When BaCuScS<sub>3</sub> [Cmcm, #63] is calculated with r²SCAN+rVV10, the volume per atom is 21 Å³ per atom.